DFT results

When Ni6Rh5Pt [Immm] is calculated with DFT (r2SCAN), the mean Bader charge (Ni) is 0.24 e, the mean Bader charge (Rh) is -0.17 e and the mean Bader charge (Pt) is -0.57 e. We ran r²SCAN+rVV10 on C8H12O8Si [P-421c] and found that its mean Bader charge (H) is 0.08 e, its mean Bader charge (Si) is 3.32 e, its mean Bader charge (C) is 0.79 e and its mean Bader charge (O) is -1.33 e. We ran r²SCAN+rVV10 on PbSnGeBr6 [P42nm] and found that its mean Bader charge (Pb) is 1.22 e, its mean Bader charge (Sn) is 1.22 e, its mean Bader charge (Ge) is 1.03 e and its mean Bader charge (Br) is -0.58 e. We ran r²SCAN+U on TlNiInF6 [P312] and found that its mean Bader charge (Tl) is 0.93 e, its mean Bader charge (Ni) is 1.49 e, its mean Bader charge (In) is 2.18 e and its mean Bader charge (F) is -0.77 e. We ran DFT (r2SCAN) on BaCa2Ag2 [P21/m] and found that its mean Bader charge (Ba) is 1.06 e, its mean Bader charge (Ca) is 1.25 e and its mean Bader charge (Ag) is -1.78 e. We ran DFT (r2SCAN) on Li4RhH6 [R-3c] and found that its mean Bader charge (Li) is 0.88 e, its mean Bader charge (Rh) is -0.26 e and its mean Bader charge (H) is -0.54 e. We ran DFT (r2SCAN) on Y2ScRhGa3Ge2 [Amm2] and found that its mean Bader charge (Y) is 1.60 e, its mean Bader charge (Sc) is 1.53 e, its mean Bader charge (Rh) is -1.37 e, its mean Bader charge (Ga) is -0.09 e and its mean Bader charge (Ge) is -1.55 e. When SmH2I [R-3m] is calculated with r²SCAN+rVV10, the mean Bader charge (Sm) is 1.85 e, the mean Bader charge (H) is -0.63 e and the mean Bader charge (I) is -0.59 e. We ran r²SCAN+rVV10 on barium orthothiosilicate [P21/m] and found that its mean Bader charge (Ba) is 1.51 e, its mean Bader charge (Si) is 2.69 e and its mean Bader charge (S) is -1.43 e. When CuMoF6 [I4/mmm] is calculated with r²SCAN+U, the mean Bader charge (Cu) is 1.53 e, the mean Bader charge (Mo) is 2.67 e and the mean Bader charge (F) is -0.70 e. We ran DFT (r2SCAN) on Ni2IrZn [Cm] and found that its mean Bader charge (Ni) is 0.08 e, its mean Bader charge (Ir) is -0.57 e and its mean Bader charge (Zn) is 0.42 e. We ran DFT (r2SCAN) on Sr2Zn2Sb2O [P63/mmc] and found that its mean Bader charge (Sr) is 1.49 e, its mean Bader charge (Zn) is 0.45 e, its mean Bader charge (Sb) is -1.23 e and its mean Bader charge (O) is -1.41 e.